Simulation summary

Within WC, In3Ga4As7 in P1 is found to have a calculated electronic gap between occupied and empty levels of 0.040 eV.
As substituting for Al in GdAlO3 perovskite in Pnma (1 in 8) was studied in hybrid DFT (HSE06), where its calculated electronic gap between occupied and empty levels equals 4.560 eV, its net spin magnetisation per cell equals 56 μ_B and its maximum local spin moment equals 6.938 μ_B.
hexagonal MoS2Se2W in P-6m2, #187 was studied in rVV10, where its calculated electronic gap between occupied and empty levels equals 0.151 eV.
Within DFT (LDA), a V_Fe^{0} center (site 2 of 2) in monoclinic FeKSSe in P2, #3 (48-atom host supercell) is found to have a calculated electronic gap between occupied and empty levels of 0.021 eV.
CaSb in P63/mmc was studied in DFT (LDA), where its calculated electronic gap between occupied and empty levels equals 0.000 eV.
A Hg_In center (site 1 of 3) in tetragonal Al2As7In5 in I-4m2, #119 (1 of 10 replaced) was studied in DFT (LDA), where its calculated electronic gap between occupied and empty levels equals 0.000 eV.
Within hybrid DFT (HSE06), a Cd_In center (next to 1 As and 3 Sb) in rhombohedral AlAsInSb in R3m, #160 (1 of 8 replaced) is found to have a calculated electronic gap between occupied and empty levels of 0.000 eV.
Within DFT (r2SCAN), As substituting for N (next to 3 Ga and 1 In) in In4Ga3AlN8 in Cmm2 (1 in 16) is found to have a calculated electronic gap between occupied and empty levels of 0.093 eV.